Calculated properties

HSE06@PBE gives Hf2ZrS2Se4 (No. 156) a calculated largest energy gap near the Fermi level of 1.234 eV and a calculated E_gap (HOMO-LUMO) of 1.234 eV.
DFT-r2SCAN predicts that the Sc2AsS (11-20) surface (No. 166) (5.6 Å film) has an E_surf of 1.32 J m⁻².
HLE17 predicts that CoRh3As4S4 (No. 146) has a hole effective mass mh* harmonically averaged over directions of 0.441 mₑ and a median energy of optical transitions of 2.760 eV.
HSEsol predicts that BaSrTa2O7 (No. 71) has a calculated largest energy gap near the Fermi level of 3.660 eV and a calculated E_gap (HOMO-LUMO) of 3.660 eV.
DFT (LDA) gives the CaY2Ag6 (10-10) surface (No. 191) (7.0 Å film) (remark: doubtful: it includes the strain energy of another functional's geometry) an E_surf of 1.38 J m⁻².
r2SCAN+rVV10 gives Sc_Mg in chalcopyrite MgSiAs2 (1 in 16) (remark: doubtful: it includes the strain energy of another functional's geometry) a substitutional energy of 0.35 eV.
DFT-r2SCAN predicts that the (110) surface of Sc2Pd2Ge (C2/c) (9.5 Å film) has an E_surf of 1.58 J m⁻².
OFR2 predicts that Au_Pt (site 2 of 4) in Hf2Pt9Zn (No. 123) (1 in 18) (remark: doubtful: it includes the strain energy of another functional's geometry) has a substitutional energy of 0.72 eV.
DFT-HSE06 predicts that Fe_Ni in Ni2GeO4 (No. 141) (1 in 8) (remark: doubtful: it includes the strain energy of another functional's geometry) has a substitutional energy of -0.12 eV.
HISS predicts that the AuAgIn (1 1 0) surface (No. 107) (4.5 Å film) (remark: doubtful: it includes the strain energy of another functional's geometry) has an E_surf of 0.67 J m⁻².
LDA+SOC gives an ultrathin sheet of AlSiTe (No. 166) (2 layers) an electron band mass of 0.98 mₑ.
DFT-r2SCAN gives Nb_Mo in Mo2Si (No. 140) (1 in 16) a lattice parameter a of 5.943 angstrom, a c-axis length of 4.939 angstrom, a ⟨dNN⟩ (dopant site, 15-fold coordination) of 2.935 angstrom and a volume change per atom of 0.771 %.